- BaLi₂Cl₄ (I-42d): r2SCAN+rVV10 n-type DOS effective mass 0.46 m₀, conduction band effective density of states Nc at 300 K 7.9e+18 cm^-3, CB1–CB2 separation 0.38 eV, effective mass of holes 6.3 m₀, mh* (DOS) 6.4 m₀, VB effective density of states at 300 K 4.1e+20 cm^-3
- OsTl₂Br₆ (I4/mmm): r2SCAN+rVV10 n-type DOS effective mass 5.0 m₀, conduction band effective density of states Nc at 300 K 2.8e+20 cm^-3, spacing of the two lowest conduction bands in the spin channel of the CBM 0.00 eV, effective mass of holes 2.9 m₀, mh* (DOS) 3.7 m₀, VB effective density of states at 300 K 1.8e+20 cm^-3
- Ca₂Na₂CsF₇ (I4/mmm): DFT-r2SCAN n-type DOS effective mass 0.53 m₀, conduction band effective density of states Nc at 300 K 9.6e+18 cm^-3, CB1–CB2 separation 1.11 eV, effective mass of holes 5.3 m₀, mh* (DOS) 9.3 m₀, VB effective density of states at 300 K 7.1e+20 cm^-3
- InNaBr₂ (Fd-3m): r2SCAN+rVV10 n-type DOS effective mass 0.51 m₀, conduction band effective density of states Nc at 300 K 9e+18 cm^-3, CB1–CB2 separation 0.59 eV, effective mass of holes 1.8 m₀, mh* (DOS) 9.1 m₀, VB effective density of states at 300 K 6.9e+20 cm^-3
- RbBeI3 (C2/m): r2SCAN+rVV10 n-type DOS effective mass 0.79 m₀, conduction band effective density of states Nc at 300 K 1.8e+19 cm^-3, CB1–CB2 separation 0.06 eV, effective mass of holes 1.6 m₀, mh* (DOS) 3.3 m₀, VB effective density of states at 300 K 1.5e+20 cm^-3
- PbK₂Cl₄ (Pbam): r2SCAN+rVV10 n-type DOS effective mass 1.8 m₀, conduction band effective density of states Nc at 300 K 6.2e+19 cm^-3, CB1–CB2 separation 0.00 eV, effective mass of holes 1.7 m₀, mh* (DOS) 1.9 m₀, VB effective density of states at 300 K 6.5e+19 cm^-3
- RbNiCl3 (P63/mmc): r2SCAN+U n-type DOS effective mass 15 m₀, conduction band effective density of states Nc at 300 K 1.5e+21 cm^-3, spacing of the two lowest conduction bands in the spin channel of the CBM 0.00 eV, effective mass of holes 4.5 m₀, mh* (DOS) 7.2 m₀, VB effective density of states at 300 K 4.9e+20 cm^-3
- barite-type EuSO₄: DFT-r2SCAN n-type DOS effective mass 0.31 m₀, conduction band effective density of states Nc at 300 K 4.4e+18 cm^-3, spacing of the two lowest conduction bands in the spin channel of the CBM 0.54 eV, energy separation to the opposite-spin conduction band minimum 0.40 eV, energy separation to the next valence band of the same spin 0.00 eV
- Co₂ZnSbO₆ (P1): r2SCAN+U n-type DOS effective mass 7.1 m₀, conduction band effective density of states Nc at 300 K 4.7e+20 cm^-3, spacing of the two lowest conduction bands in the spin channel of the CBM 1.36 eV, effective mass of holes 3.8 m₀, mh* (DOS) 3.8 m₀, VB effective density of states at 300 K 1.9e+20 cm^-3
- PtNi₂Na₂O₆ (C2/m): r2SCAN+U n-type DOS effective mass 4.5 m₀, conduction band effective density of states Nc at 300 K 2.4e+20 cm^-3, spacing of the two lowest conduction bands in the spin channel of the CBM 1.64 eV, effective mass of holes 5.1 m₀, mh* (DOS) 7.5 m₀, VB effective density of states at 300 K 5.1e+20 cm^-3
- PbSbSe2F (P4/nmm): r2SCAN+rVV10 n-type DOS effective mass 1.2 m₀, conduction band effective density of states Nc at 300 K 3.5e+19 cm^-3, CB1–CB2 separation 0.00 eV, effective mass of holes 0.062 m₀, mh* (DOS) 0.50 m₀, VB effective density of states at 300 K 9e+18 cm^-3
- InMgLiCl₆ (P-31c): DFT-r2SCAN n-type DOS effective mass 0.88 m₀, conduction band effective density of states Nc at 300 K 2.1e+19 cm^-3, CB1–CB2 separation 0.15 eV, effective mass of holes 4.0 m₀, mh* (DOS) 8.2 m₀, VB effective density of states at 300 K 5.9e+20 cm^-3
- Rb₂GeI₂Cl₂ (I4/mmm): r2SCAN+rVV10 n-type DOS effective mass 0.82 m₀, conduction band effective density of states Nc at 300 K 1.9e+19 cm^-3, CB1–CB2 separation 0.00 eV, effective mass of holes 0.27 m₀, mh* (DOS) 0.86 m₀, VB effective density of states at 300 K 2e+19 cm^-3
- Cs2KNa2ReO6 (C2/m): DFT-r2SCAN n-type DOS effective mass 1.8 m₀, conduction band effective density of states Nc at 300 K 5.9e+19 cm^-3, CB1–CB2 separation 0.24 eV, effective mass of holes 6.5 m₀, mh* (DOS) 8.2 m₀, VB effective density of states at 300 K 5.9e+20 cm^-3
- UPt₃Rb₂S₆ (Fmmm): DFT-r2SCAN n-type DOS effective mass 2.8 m₀, conduction band effective density of states Nc at 300 K 1.2e+20 cm^-3, spacing of the two lowest conduction bands in the spin channel of the CBM 0.08 eV, energy separation to the opposite-spin conduction band minimum 0.64 eV, effective mass of holes 6.7 m₀, mh* (DOS) 2.8 m₀
- Ba3Cu2O4F2 (I4/mmm): DFT-r2SCAN n-type DOS effective mass 2.7 m₀, conduction band effective density of states Nc at 300 K 1.1e+20 cm^-3, spacing of the two lowest conduction bands in the spin channel of the CBM 0.00 eV, effective mass of holes 0.50 m₀, mh* (DOS) 3.0 m₀, VB effective density of states at 300 K 1.3e+20 cm^-3
- NbLaSr₂O₆ (P2₁/c): DFT-r2SCAN n-type DOS effective mass 1.1 m₀, conduction band effective density of states Nc at 300 K 2.7e+19 cm^-3, CB1–CB2 separation 0.10 eV, effective mass of holes 5.5 m₀, mh* (DOS) 11 m₀, VB effective density of states at 300 K 9.5e+20 cm^-3
- Li₂NaAsBr₆ (R3): r2SCAN+rVV10 n-type DOS effective mass 12 m₀, conduction band effective density of states Nc at 300 K 1e+21 cm^-3, CB1–CB2 separation 0.00 eV, effective mass of holes 2.9 m₀, mh* (DOS) 7.7 m₀, VB effective density of states at 300 K 5.4e+20 cm^-3
- TiMn₇Ca₃Sr₅O₂₄ (Cm): r2SCAN+U n-type DOS effective mass 1.4 m₀, conduction band effective density of states Nc at 300 K 4e+19 cm^-3, spacing of the two lowest conduction bands in the spin channel of the CBM 0.00 eV, energy separation to the opposite-spin conduction band minimum 0.00 eV, effective mass of holes 1.7 m₀, mh* (DOS) 2.5 m₀
- Ni₅O₈ (Imm2): r2SCAN+U n-type DOS effective mass 7.7 m₀, conduction band effective density of states Nc at 300 K 5.3e+20 cm^-3, spacing of the two lowest conduction bands in the spin channel of the CBM 0.23 eV, energy separation to the opposite-spin conduction band minimum 0.24 eV, effective mass of holes 2.0 m₀, mh* (DOS) 1.2 m₀
- NpPrO₄ (R-3m): DFT-r2SCAN n-type DOS effective mass 4.3 m₀, conduction band effective density of states Nc at 300 K 2.3e+20 cm^-3, spacing of the two lowest conduction bands in the spin channel of the CBM 0.14 eV, energy separation to the opposite-spin conduction band minimum 0.68 eV, effective mass of holes 2.0 m₀, mh* (DOS) 1.3 m₀
- MoCa₃O₆ (P2₁/c): DFT-r2SCAN n-type DOS effective mass 1.5 m₀, conduction band effective density of states Nc at 300 K 4.8e+19 cm^-3, CB1–CB2 separation 0.00 eV, effective mass of holes 5.6 m₀, mh* (DOS) 9.1 m₀, VB effective density of states at 300 K 6.9e+20 cm^-3
- CrAlO₃ (R-3): r2SCAN+U n-type DOS effective mass 17 m₀, conduction band effective density of states Nc at 300 K 1.7e+21 cm^-3, spacing of the two lowest conduction bands in the spin channel of the CBM 0.02 eV, effective mass of holes 12 m₀, mh* (DOS) 21 m₀, VB effective density of states at 300 K 2.4e+21 cm^-3
- Sc₃Na₃TeS₈ (R-3m): DFT-r2SCAN n-type DOS effective mass 2.1 m₀, conduction band effective density of states Nc at 300 K 7.9e+19 cm^-3, CB1–CB2 separation 0.00 eV, effective mass of holes 1.1 m₀, mh* (DOS) 5.3 m₀, VB effective density of states at 300 K 3.1e+20 cm^-3
- ZrMgLi₂O₄ (I-4m2): DFT-r2SCAN n-type DOS effective mass 1.3 m₀, conduction band effective density of states Nc at 300 K 3.6e+19 cm^-3, CB1–CB2 separation 1.00 eV, effective mass of holes 1.6 m₀, mh* (DOS) 4.3 m₀, VB effective density of states at 300 K 2.2e+20 cm^-3
- UBi₆O₁₂ (R-3): DFT-r2SCAN n-type DOS effective mass 32 m₀, conduction band effective density of states Nc at 300 K 4.6e+21 cm^-3, CB1–CB2 separation 0.58 eV, effective mass of holes 1.6 m₀, mh* (DOS) 4.3 m₀, VB effective density of states at 300 K 2.3e+20 cm^-3
- Gd3NbO7 (Pnma): DFT-r2SCAN n-type DOS effective mass 4.8 m₀, conduction band effective density of states Nc at 300 K 2.7e+20 cm^-3, spacing of the two lowest conduction bands in the spin channel of the CBM 0.00 eV, effective mass of holes 2.6 m₀, mh* (DOS) 3.1 m₀, VB effective density of states at 300 K 1.3e+20 cm^-3
- ordered Rb₀.₄Li₀.₆I (C2/m): r2SCAN+rVV10 n-type DOS effective mass 0.32 m₀, conduction band effective density of states Nc at 300 K 4.5e+18 cm^-3, CB1–CB2 separation 0.88 eV, effective mass of holes 1.4 m₀, mh* (DOS) 1.8 m₀, VB effective density of states at 300 K 6e+19 cm^-3
- AgLiH₂F₈ (P-1): r2SCAN+rVV10 n-type DOS effective mass 16 m₀, conduction band effective density of states Nc at 300 K 1.6e+21 cm^-3, CB1–CB2 separation 0.01 eV, effective mass of holes 7.9 m₀, mh* (DOS) 10 m₀, VB effective density of states at 300 K 8.5e+20 cm^-3
- C11H16Cl2HgN4 (P-1): r2SCAN+rVV10 n-type DOS effective mass 3.1 m₀, conduction band effective density of states Nc at 300 K 1.4e+20 cm^-3, CB1–CB2 separation 0.12 eV, effective mass of holes 23 m₀, mh* (DOS) 13 m₀, VB effective density of states at 300 K 1.1e+21 cm^-3
- InPbCl₃ (R-3): r2SCAN+rVV10 n-type DOS effective mass 2.3 m₀, conduction band effective density of states Nc at 300 K 8.6e+19 cm^-3, CB1–CB2 separation 0.30 eV, effective mass of holes 3.6 m₀, mh* (DOS) 4.4 m₀, VB effective density of states at 300 K 2.3e+20 cm^-3
- AuCuF₅ (P-1): DFT-r2SCAN n-type DOS effective mass 3.9 m₀, conduction band effective density of states Nc at 300 K 1.9e+20 cm^-3, spacing of the two lowest conduction bands in the spin channel of the CBM 0.65 eV, effective mass of holes 9.9 m₀, mh* (DOS) 15 m₀, VB effective density of states at 300 K 1.4e+21 cm^-3